Calculated properties

Task: estimate the r2SCAN+rVV10 result for the reaction O-Si(OEt)3* + H2O2 → O-Si(OEt)2(OOH)* + EtOH (co-reactant's ligand exchange; following O-H* + Si(OEt)4 → O-Si(OEt)3* + EtOH; the grafted Si is bonded to one O of the surface) on hydroxylated α-cristobalite SiO2(101) (single silanols, 4.9 OH/nm²) (1.63 nm² cell) (remark: not checked against measurements).
Answer: adsorption energy E_ads of the reactant (negative = exothermic) -0.75 eV, overall reaction energy ΔE (isolated reactants → isolated products) 0.43 eV, ΔE_rxn (separated reactants → separated products, best site found) 0.10 eV, reaction energy from isolated reactants to adsorbed products (before desorption) -0.43 eV and desorption energy of the gas-phase product 0.86 eV